Computed values

| formula | case | functional | remark | result |
|---|---|---|---|---|
| amorphous 1:3:6 indium-gallium-zinc oxide | Zn atom (bonded to 4 O; 3.88 Å from the defect) at an O vacancy holding one H (charge -1; as H on metal; the missing O was bonded to 1 Ga and 3 Zn; nearest metals Zn at 1.4 Å, Zn at 1.4 Å, Zn at 1.6 Å, Zn at 3.4 Å and Zn at 3.4 Å) | HSE06 on r²SCAN geometries | such values missed their lab check; a learned potential made the glass; metals trap two of the electrons, and in HSE06 such forms are almost never as stable as charge +1 | ⁶⁷Zn C_Q 19.4 MHz |
| amorphous In-Ga-Zn oxide (In:Ga:Zn = 5:1:3) | Zn atom (bonded to 4 O; 3.78 Å from the defect) at an O vacancy holding one H (charge +1; as H on metal; the missing O was bonded to 2 In and 2 Zn; nearest metals Zn at 1.7 Å, In at 2.5 Å, In at 2.7 Å, Zn at 2.8 Å and Ga at 3.1 Å) | r2SCAN meta-GGA | such values missed their lab check; a learned potential made the glass; includes a lasting rearrangement of the glass | ⁶⁷Zn C_Q 14.0 MHz; asymmetry parameter of the nuclear quadrupole interaction 0.47 |
| amorphous In-Ga-Zn oxide (In:Ga:Zn = 1:3:2) | Zn atom (bonded to 4 O; 3.66 Å from the defect) at an O vacancy holding one H (charge +1; as H on metal; the missing O was bonded to 1 In, 1 Ga and 1 Zn; nearest metals Zn at 1.8 Å, In at 2.2 Å, Ga at 2.7 Å, Zn at 3.3 Å and Zn at 3.7 Å) | LAK on r²SCAN geometries | such values missed their lab check; a learned potential made the glass | ⁶⁷Zn C_Q 19.2 MHz |
| In-Zn-O in the amorphous phase (In:Zn at. ratio 1:3) | Zn atom (bonded to 5 O at 1.96 to 2.45 Å), no defects, quench #2 | LAK on r²SCAN geometries | such values missed their lab check; a learned potential made the glass | ⁶⁷Zn C_Q 17.9 MHz |
| amorphous 1:1:2 indium-gallium-zinc oxide | Zn atom (bonded to 4 O; 3.28 Å from the defect) at an O vacancy (charge 0; the missing O was bonded to 2 In and 2 Zn; nearest metals Zn at 1.7 Å, In at 2.2 Å, In at 2.6 Å, Zn at 3.0 Å and Ga at 3.1 Å) | LAK on r²SCAN geometries | such values missed their lab check; a learned potential made the glass | ⁶⁷Zn C_Q -14.3 MHz |
| amorphous InGaZnO4 | Zn atom (neighbours O at 1.96, 2.00 and 2.03 Å; H at 1.57 Å; nearest metal Zn at 2.72 Å; 1.57 Å from the defect) at an O vacancy holding one H (charge +1; as H on metal; the missing O was bonded to 1 In, 1 Ga and 2 Zn; nearest metals Ga at 2.0 Å, Zn at 2.2 Å, Zn at 2.4 Å, In at 3.0 Å and Ga at 3.1 Å) | LAK on r²SCAN geometries | such values missed their lab check; a learned potential made the glass | ⁶⁷Zn C_Q -18.4 MHz; asymmetry parameter of the nuclear quadrupole interaction 0.77 |
| amorphous In-Ga-Zn oxide (In:Ga:Zn = 5:1:6) | Zn atom (bonded to 4 O; 3.19 Å from the defect) (the higher in coupling of 2 such) at an O vacancy holding two H (charge 0; as two H on metals; the missing O was bonded to 2 In and 1 Ga; nearest metals Ga at 1.8 Å, In at 2.1 Å, Zn at 3.0 Å, In at 3.2 Å and Zn at 3.4 Å) | LAK on r²SCAN geometries | such values missed their lab check; a learned potential made the glass; includes a lasting rearrangement of the glass | ⁶⁷Zn C_Q -17.8 MHz |
| amorphous 2:2:1 indium-gallium-zinc oxide | Zn atom (bonded to 4 O; to 3 O without the defect; 2.51 Å from the defect) at interstitial H (charge -1; as a hydroxyl; nearest metals In at 2.5 Å, Zn at 2.5 Å, In at 2.9 Å, Zn at 3.0 Å and In at 3.2 Å) | r2SCAN meta-GGA | such values missed their lab check; a learned potential made the glass; metals trap two of the electrons, and in HSE06 such forms are almost never as stable as charge +1; includes a lasting rearrangement of the glass | ⁶⁷Zn C_Q -13.9 MHz; asymmetry parameter of the nuclear quadrupole interaction 0.58 |
| amorphous 2:1:2 indium-gallium-zinc oxide | Zn atom (bonded to 4 O; 3.48 Å from the defect) at an O vacancy (charge +2; the missing O was bonded to 1 In, 1 Ga and 1 Zn; nearest metals Zn at 2.3 Å, Ga at 2.7 Å, In at 3.0 Å, In at 3.1 Å and Ga at 3.4 Å) | LAK on r²SCAN geometries | such values missed their lab check; a learned potential made the glass | ⁶⁷Zn C_Q -23.8 MHz |
| amorphous In-Ga-Zn oxide (In:Ga:Zn = 3:1:2) | Zn atom (bonded to 5 O at 1.99 to 2.39 Å), defect-free, quenched sample 5 | r2SCAN meta-GGA | such values missed their lab check; a learned potential made the glass; the sign means little, as η is near 1 | ⁶⁷Zn C_Q -18.2 MHz; asymmetry parameter of the nuclear quadrupole interaction 1 |
| In-Zn-O in the amorphous phase (In:Zn at. ratio 1:2) | Zn atom (bonded to 4 O; 3.79 Å from the defect) at interstitial H (charge -1; as H on metal; nearest metals Zn at 1.7 Å, Zn at 1.7 Å, Zn at 1.8 Å, Zn at 2.8 Å and In at 3.2 Å) | HSE06 on r²SCAN geometries | such values missed their lab check; a learned potential made the glass; it may ionize in a larger cell; usually not the lowest form at this charge; the sign means little, as η is near 1 | ⁶⁷Zn C_Q 19.8 MHz |
| amorphous 1:2:1 indium-gallium-zinc oxide | Zn atom (neighbours O at 1.92, 1.92, 2.08 and 2.09 Å; nearest metal In at 3.21 Å; 2.5 Å from the defect) at interstitial H (charge +1; as a hydroxyl; nearest metals Zn at 2.5 Å, Zn at 2.5 Å, Zn at 2.5 Å, Ga at 3.2 Å and Ga at 3.2 Å) | LAK on r²SCAN geometries | such values missed their lab check; a learned potential made the glass | ⁶⁷Zn C_Q -28.5 MHz; asymmetry parameter of the nuclear quadrupole interaction 0.27 |
| amorphous 2:1:3 indium-gallium-zinc oxide | Zn atom (bonded to 4 O and 1 H; to 4 O without the defect; 1.99 Å from the defect) at interstitial H (charge -1; as H on metal; nearest metals Ga at 1.7 Å, Zn at 2.0 Å, Zn at 2.4 Å, Zn at 2.8 Å and Zn at 3.2 Å) | HSE06 on r²SCAN geometries | such values missed their lab check; a learned potential made the glass; usually not the lowest form at this charge | ⁶⁷Zn C_Q 18.8 MHz |
| amorphous 2:1:1 indium-gallium-zinc oxide | Zn atom (bonded to 4 O; 3.27 Å from the defect) at an O vacancy holding one H (charge +1; as H on metal; the missing O was bonded to 1 In and 2 Ga; nearest metals In at 1.9 Å, Ga at 2.4 Å, Ga at 2.7 Å, Zn at 3.2 Å and Zn at 3.3 Å) | r2SCAN meta-GGA | such values missed their lab check; a learned potential made the glass | ⁶⁷Zn C_Q -32.5 MHz; asymmetry parameter of the nuclear quadrupole interaction 0.83 |
| Ga-Zn-O in the amorphous phase (Ga:Zn at. ratio 1:5) | Zn atom (bonded to 4 O at 1.95 to 2.18 Å), no defects, quench #2 | HSE06 on r²SCAN geometries | such values missed their lab check; a learned potential made the glass | ⁶⁷Zn C_Q 20.7 MHz |
| amorphous 1:1:4 indium-gallium-zinc oxide | Zn atom (bonded to 4 O; to 5 O without the defect; 2.69 Å from the defect) at interstitial H (charge +1; as a hydroxyl; nearest metals Ga at 2.5 Å, Zn at 2.5 Å, Zn at 2.6 Å, Zn at 2.7 Å and In at 2.8 Å) | LAK on r²SCAN geometries | such values missed their lab check; a learned potential made the glass | ⁶⁷Zn C_Q 16.9 MHz |
| Ga-Zn-O in the amorphous phase (Ga:Zn at. ratio 1:2) | Zn atom (bonded to 4 O; 2.52 Å from the defect) at an O vacancy holding one H (charge +1; as H on metal; the missing O was bonded to 4 Zn; nearest metals Zn at 1.8 Å, Zn at 2.0 Å, Zn at 2.5 Å, Zn at 3.0 Å and Ga at 3.0 Å) | LAK on r²SCAN geometries | such values missed their lab check; a learned potential made the glass | ⁶⁷Zn C_Q 33.0 MHz |
| amorphous 4:2:3 indium-gallium-zinc oxide | Zn atom (bonded to 4 O at 1.89 to 2.03 Å), no defects, quench #3 | LAK on r²SCAN geometries | such values missed their lab check; a learned potential made the glass | ⁶⁷Zn C_Q 15.7 MHz |
| In-Zn-O in the amorphous phase (In:Zn at. ratio 1:1) | Zn atom (bonded to 4 O; to 5 O without the defect; 3.07 Å from the defect) at an O vacancy (charge +2; the missing O was bonded to 1 In and 3 Zn; nearest metals Zn at 1.9 Å, In at 2.1 Å, Zn at 2.2 Å, Zn at 3.1 Å and Zn at 3.2 Å) | LAK on r²SCAN geometries | such values missed their lab check; a learned potential made the glass | ⁶⁷Zn C_Q -36.1 MHz |
| In-Zn-O in the amorphous phase (In:Zn at. ratio 2:1) | Zn atom (bonded to 4 O; 2.98 Å from the defect) at interstitial H (charge +1; as a hydroxyl; nearest metals In at 2.6 Å, In at 2.6 Å, Zn at 2.7 Å, Zn at 2.8 Å and Zn at 3.0 Å) | HSE06 on r²SCAN geometries | such values missed their lab check; a learned potential made the glass; includes a lasting rearrangement of the glass | ⁶⁷Zn C_Q 24.0 MHz |
| In-Zn-O in the amorphous phase (In:Zn at. ratio 1:5) | Zn atom (bonded to 4 O at 1.95 to 2.07 Å), no defects, quench #1 | r²SCAN with semicore states | such values missed their lab check; a learned potential made the glass | ⁶⁷Zn C_Q 26.3 MHz |